First-principles data

Within r2SCAN, Ag3O4 (Fm-3m) is found to have a volumetric mass density of 5.64 g cm⁻³, a decomposition energy ΔE_d (compound minus competing phases) of 183 meV per atom, a cohesive energy of 2.81 eV per atom and a total DOS at the Fermi energy of 0.61 per eV per atom.

Li2LaGe2 (I4/mmm) was studied in r2SCAN, where its volumetric mass density equals 4.81 g cm⁻³, its cohesive energy equals 3.65 eV per atom and its total DOS at the Fermi energy equals 0.272 per eV per atom.

Lu3PdAl5 (P-62m) was studied in r2SCAN, where its volumetric mass density equals 7.29 g cm⁻³, its cohesive energy equals 4.58 eV per atom and its total DOS at the Fermi energy equals 0.271 per eV per atom.

Within r2SCAN+D4, C3N3Cl3 (C2/c) is found to have a volumetric mass density of 1.99 g cm⁻³ and a decomposition energy ΔE_d (compound minus competing phases) of 102 meV per atom.

TcMnP (Pnma) was studied in r2SCAN, where its volumetric mass density equals 7.31 g cm⁻³, its cohesive energy equals 4.87 eV per atom and its total DOS at the Fermi energy equals 0.35 per eV per atom.

Within r2SCAN+rVV10, NbI4 (Cmc2_1) is found to have a volumetric mass density of 5.47 g cm⁻³, a decomposition energy ΔE_d (compound minus competing phases) of 6 meV per atom and a cohesive energy of 3.09 eV per atom. In the lab, it shows a density of 5.64 g/cm³ (α, X-ray density).

Pr2CuGaO6 (P21/c) was studied in r2SCAN, where its volumetric mass density equals 7.29 g cm⁻³ and its decomposition energy ΔE_d (compound minus competing phases) equals 35 meV per atom.

Within r2SCAN+D4, Te4I3Cl (P-1) is found to have a volumetric mass density of 4.89 g cm⁻³ and a decomposition energy ΔE_d (compound minus competing phases) of 47 meV per atom.

Within PBE, BaPtF6 (R-3) is found to have a volumetric mass density of 6.04 g cm⁻³, a decomposition energy ΔE_d (compound minus competing phases) of -176 meV per atom and a cohesive energy of 4.21 eV per atom.

Within r2SCAN, Na2PtP (P63/mmc) is found to have a volumetric mass density of 6.02 g cm⁻³, a cohesive energy of 3.33 eV per atom and a total DOS at the Fermi energy of 0.354 per eV per atom.

Ba2MnBi2 (Ibam) was studied in r2SCAN, where its volumetric mass density equals 6.43 g cm⁻³, its decomposition energy ΔE_d (compound minus competing phases) equals -28 meV per atom and its cohesive energy equals 3.29 eV per atom.

LuScCo2Si4 (Amm2) was studied in r2SCAN, where its volumetric mass density equals 6.56 g cm⁻³, its cohesive energy equals 5.23 eV per atom and its total DOS at the Fermi energy equals 0.36 per eV per atom.

Within PBE, SrSiH8 (I-4m2) is found to have a volumetric mass density of 2.11 g cm⁻³, a decomposition energy ΔE_d (compound minus competing phases) of 20 meV per atom and a cohesive energy of 2.58 eV per atom.

Within r2SCAN+D4, Mo3S4Br4 (R3m) is found to have a volumetric mass density of 4.81 g cm⁻³ and a decomposition energy ΔE_d (compound minus competing phases) of -12 meV per atom.

AgBiOS (P4/nmm) was studied in r2SCAN+D4, where its volumetric mass density equals 8.60 g cm⁻³ and its decomposition energy ΔE_d (compound minus competing phases) equals 1 meV per atom.

Within r2SCAN, SrNiF6 (R-3m) is found to have a volumetric mass density of 4.48 g cm⁻³, a decomposition energy ΔE_d (compound minus competing phases) of -137 meV per atom and a cohesive energy of 4.21 eV per atom.